Calculated properties

When MgAg2SiS4(100) surface in I-42m (d_slab = 5.5 Å) is calculated with r2SCAN meta-GGA, the surface energy γ is 0.37 J m⁻².

When TiSnS4 in Imma is calculated with PET-OMat-S (machine-learned potential), the heat of formation is -0.77 eV per atom.

We ran r²SCAN+D3(BJ) on neutral P_As in Y6As2PTe3 in P-1 (relative to the pure elements, supercell of 36 atoms) and found that its energy of formation is -0.19 eV.

When Al_Zn (next to 8 Sc and 6 Zn) in Sc5FeZn4 in P4/mmm (substitution level 1/16) is calculated with r2SCAN meta-GGA, the lattice constant a is 3.263 Å, the c lattice constant is 16.70 Å, the mean dopant-site bond length (CN = 14) is 3.079 Å and the change in average atomic volume is 0.288 %.